DFT results

Within DFT-r2SCAN, the V(O)–La(Hf) pair in baddeleyite-type HfO2 (defect charge +1, O site with CN = 3, host d(O–Hf) = 2.04–2.14 Å) is found to have an O Bader charge (one atom, 5.0 Å from the defect center) of -1.33 e and a Hf Bader charge (one atom, 5.1 Å from the defect center) of 2.65 e.
The C(O)–As(Si) pair in α-quartz SiO2 (space group No. 154) (q = -1) was studied in DFT-r2SCAN, where its O Bader charge (one atom, 2.0 Å from the defect center) equals -1.38 e, its average partial charge from Bader analysis of 2 oxygen atoms 2.2 Å away from the defect center equals -1.42 e, its Si Bader charge (one atom, 2.3 Å from the defect center) equals 3.10 e, its O Bader charge (one atom, 3.1 Å from the defect center) equals -1.62 e, its Si Bader charge (one atom, 3.3 Å from the defect center) equals 3.22 e and its Si Bader charge (one atom, 3.4 Å from the defect center) equals 3.21 e.